Ni3CuAl2 (Cmmm), neutral Ni vacancy (next to 6 Al, 2 Cu and 4 Ni), 36-atom cell by HSE06 hybrid DFT → D(E) averaged from about 0.4 eV below to about 0.4 eV above EF 0.302 states/eV per atom